We ran r2SCAN+rVV10 on bis(ethylcyclopentadienyl)ruthenium adsorbed on a full inhibitor layer of butyl(dimethylamino)dimethylsilane (bound by SiMe2(nBu)(NMe2) + H* → SiC6H15* + C2H7N; 2.1 per nm²) on amorphous SiO₂ with 4.1 OH/nm² (surface cell area 1.45 nm²) (remark: not checked against measurements; one patch of a glass that a learned potential made; the slab has a lower form) and found that its molecular adsorption energy (negative if bound) is -0.73 eV.